Calculated properties

BiInSn in Pnma, +1.5% biaxial strain parallel to (010); AM05; electronic DOS in a window of about ±0.4 eV centered on the Fermi energy: 0.553 states/eV per atom
C20H12N4S4 in C2/c, at 3 GPa; rVV10 (remark: without LO-TO splitting); ω_max(Γ): 3199 cm⁻¹
Pb3Pt3Se5Te in P3m1; HSE06 (remark: doubtful: it includes the strain energy of another functional's geometry); ΔH_f: -0.28 eV/atom
HfSnTe4 in P-3m1, under an applied pressure of 4 GPa; BEEF-vdW; electronic DOS in a window of about ±0.4 eV centered on the Fermi energy: 0.427 states/eV per atom
LiNaS4V2 in P-3m1; r²SCAN; calculated smallest valence-to-conduction band gap at the same k-point: 0.817 eV
AuCdP in P6_3/mmc; LDA; electronic DOS in a window of about ±0.2 eV centered on the Fermi energy: 0.361 states/eV per atom
Pt3S3Se2Te in P3m1; optB88-vdW (remark: doubtful: it includes the strain energy of another functional's geometry); ΔH_f: -0.37 eV/atom
Mg2SSe4Zn3 in R3m; r²SCAN; CBM effective mass: 0.16 m₀
LaMnNP in P4/nmm, in the ferromagnetic phase; PBEsol; a-axis lattice constant: 3.766 Å; cell length c: 8.177 Å; calculated density: 6.839 g/cm^3; average distance from each atom to its closest neighbor: 2.047 Å
Cd4CsKNa2P4 in I4mm; N12; mean atomic volume: 25.5 A^3/atom
SSb2Te2 in P2/m, under uniaxial strain of +2% in the [010] direction; rev-vdW-DF2; strain energy E_s: 1.964 meV atom⁻¹; σ (uniaxial, tension positive): 1.037 GPa
Be2Hf in P6/mmm, under uniaxial strain of +2.25% in the [11-20] direction; r²SCAN; calculated VBM–CBM gap: 0.00 eV
CoNiZr in Cmcm; HSE06; ΔH_f: -0.09 eV/atom
AlGaRh4Sc2 in P4/mmm; PBEsol; mean atomic volume: 14.5 A^3/atom
O2Sn in I-42d; MACE-MPA-0 (machine-learned potential); compression modulus: 22 GPa; vs experiment: O2Sn (cassiterite, P42/mnm): bulk modulus 200 GPa (isothermal)
CaS2C2O6F6 in R-3, -1.2% biaxial strain in the (0001) plane; PBEsol+D3; calculated VBM–CBM gap: 7.07 eV
Ca5Ga2P4 in Cmce, under an applied pressure of 6 GPa; PBEsol; mean atomic volume: 22.9 A^3/atom
YLaAl4 in F-43m; SevenNet-0 (machine-learned potential); mean atomic volume: 21.5 A^3/atom
AlCMnNi2 in P4/mmm; PBEsol; total magnetic moment per atom: 0.03 μ_B/atom
KLaTe4 in P4/nbm; r²SCAN; compression modulus: 26 GPa
V7Zn in I4/mmm; PET-OMat-S (machine-learned potential); shear modulus (VRH average): 25.55 GPa; polycrystalline Young's modulus (Hill): 72.78 GPa; elastic constant C11: 202.6 GPa; elastic constant C12: 148.9 GPa; elastic constant C13: 134.8 GPa; elastic constant C33: 201.0 GPa
As2CdFr2Zn in P-6m2, +1% biaxial strain parallel to (0001); r²SCAN; mean atomic volume: 34.9 A^3/atom
Co5Pd in P4/mmm; SCAN; calculated VBM–CBM gap: 0.00 eV
Ag2AsF5O in Imm2, +2% biaxial strain parallel to (001); r²SCAN; E_onset (α = 10 μm⁻¹): 5.677 eV; optical reflectivity at a wavelength of 589 nm: 5.367 %; RI at 589 nm: 1.602; extinction coefficient at 589 nm: 0.026; RI at 193 nm: 1.726; extinction coefficient at 193 nm: 0.268